An F atom (bonded to 2 Hf of the surface) of reacted F2 (split into 2 × F (on Hf)) on a-HfO2 (6.7 F/nm²) (coverage 0.84 per nm²) was studied in r2SCAN ΔSCF on r2SCAN+rVV10 geometries (remark: not checked against measurements; one small patch, and a learned potential made the glass; the surface is metastable, as it has a lower form; other products may be lower), where its chemical shift ΔEb of the fluorine 1s binding energy relative to fluorine bonded to fluorine in F2 vapour equals -6.63 eV, its F 1s BE shift due to initial-state effects (reference: F attached to one F in an isolated F2 molecule) equals -3.59 eV and its screening contribution to the F 1s binding energy shift vs. F bonded to F in gaseous F2 equals -3.04 eV.